Simulation summary

At the r2SCAN ΔSCF on r2SCAN+rVV10 geometries level, a Cl atom (in AlCl; bonded to Al) of the adsorbed product of the step O-H* + O-AlMeCl* → (O)2AlCl* + CH4 (earlier: AlMe2Cl monomer binds at O-H and loses Me as CH4) on amorphous SiO2 with 4.1 OH per nm² (coverage 0.69 per nm²) (remark: its lab check passed, but had no case like this; one small patch, and a learned potential made the glass; the surface is metastable, as it has a lower form; the product may have lower forms) shows a Cl 2p3/2 core-electron binding energy (CEBE) from the adsorbate-free substrate's vacuum level on a scale anchored to one measured line of 204.92 eV.
According to HSE06 ΔSCF on r2SCAN+rVV10 geometries, a Cl atom (bonded to Zr) of intact adsorbed ZrCl4 on bare, unpassivated (0001) surface of the α polymorph of Al2O3 (at a coverage of 0.73/nm²) (remark: its lab check passed, but had no case like this) has a Cl 2p3/2 core-electron binding energy (CEBE) from the adsorbate-free substrate's vacuum level on a scale anchored to one measured line of 203.30 eV.